PBEsol predicts that NbW (Pm-3m) has a density of states within about 0.2 eV of the Fermi level of 0.577 states/eV per atom and a mean Fermi velocity of 8.306 10⁵ m/s. r2SCAN gives Ce3Sn (Pm-3m) a density of states within about 0.2 eV of the Fermi level of 1.883 states/eV per atom, a mean Fermi velocity of 2.013 10⁵ m/s, a spin polarisation near the Fermi level of 29.37 % and a largest spin moment on one atom of 1.032 μB.